{"formula": "Sr2ZrTiO6", "sg": "I4/m", "case": "(001) surface, ending in Sr2O2 over ZrTiO4, from the bulk band edges", "xc": "HSE06", "conduction band minimum below the vacuum level [eV]": 0.49}
{"formula": "Al₂BaO₇Sb₂", "sg": "R32", "case": "F replacing O, Wyckoff position 3b at (0, 0, 0.5), most favourable chemical potential limit for the defect", "xc": "r2SCAN with HSE06 band edges", "E_form (E_F at midgap) [eV]": 1.11}
{"formula": "stannite Cu₂GeTe₄Zn", "case": "dilute As dopant", "xc": "r2SCAN+rVV10", "remark": "it replaces Te", "ΔH_sol at saturation [eV]": 0.45, "volume difference relative to the pure host [Å³ per solute atom]": -14.5}
{"formula": "SeV(101̄0)", "sg": "P6₃/mmc", "case": "Se termination above 2 V", "xc": "r2SCAN", "occupied surface-state level above the bulk VBM [eV]": 0.14, "unoccupied surface-state depth (E_c − E_ss) [eV]": 0.19, "isotropic surface stress f (tensile positive) [N/m]": 0.8}
{"formula": "CuF₄Ni(100)", "sg": "P2₁/c", "case": "F termination above Ni, from the bulk band edges", "xc": "HSE06", "ionization potential (IP) [eV]": 8.84}
{"formula": "CoO₇P₂Zn(010)", "sg": "P2₁/c", "case": "Zn termination above Co, from the bulk band edges", "xc": "HSE06", "ionization potential (IP) [eV]": 7.24}
{"formula": "zinc-blende SeZn", "case": "vacancy-Cl pair (Vac_Zn–Cl_Se)", "xc": "HSE06", "remark": "the host may rearrange around Cl_Se–v_Zn(+1); the host may rearrange around v_Zn(+1)", "E_bind (positive = bound) for Fermi level at the valence band maximum [eV]": 0.69}
{"formula": "BLi₃S₃", "sg": "Pnma", "case": "Li self-interstitial", "xc": "DD-RSH-CAM", "remark": "further charges may be stable", "(0/+1) thermodynamic transition level above the valence band edge [eV]": 4.14, "(0/+1) thermodynamic transition level below the conduction band edge [eV]": 1.32}